- CuInSe$_2$–CuGaSe$_2$ mixed crystal with 30% CuGaSe$_2$ and Zn impurities at a density of 10^17 cm⁻³ (growth conditions: 350 °C, anion share 1, copper share 0.8): VASP (PBEsol) acceptor ionisation energy 0.0393 eV, supersaturation (μ − μ$_{sat}$) -0.537 eV
- CaSb$_2$ (calcium diantimonide) [P2$_1$/m, no. 11]: PBE mean atomic volume 29 Å³ per atom